Calculated properties

Q: What does PBEsol give for Ir3Si (#123)?
A: The elastic constant C13 is 300.0 GPa, the elastic constant C33 is 412.3 GPa, the elastic constant C44 is 152.6 GPa, the Drude plasma energy (mean over directions) is 6.686 eV, the Drude plasma energy (in the basal plane) is 6.918 eV and the Drude plasma energy (along c) is 6.197 eV.